Formula	System	Theory	Remark	Segregation energy at the most favourable site relative to the corresponding bulk RuAl site, negative if bound [eV]
substitutional Al on Ru sites at the Σ3 (112)[1-10] STGB in CsCl-structured RuAl	solute coverage 1.15 atoms/nm²	GGA-PBEsol	not checked against measurements	-0.56